First-principles data

Within r2SCAN, an O atom (bonded to 1 In, 1 Ga and 2 Zn; 3.69 Å from the defect) at an O vacancy holding two H (charge 0; as two H on metals; the missing O was bonded to 2 In and 2 Ga; nearest metals Ga at 1.8 Å, In at 2.1 Å, Ga at 2.4 Å, In at 2.5 Å and In at 3.6 Å) in non-crystalline InGaZnO4 formed by cooling at 270 kelvin per picosecond (remark: such values missed their lab check; a learned potential made the glass) is found to have a ¹⁷O C_Q of 2.65 MHz and a quadrupole asymmetry parameter η of 0.49.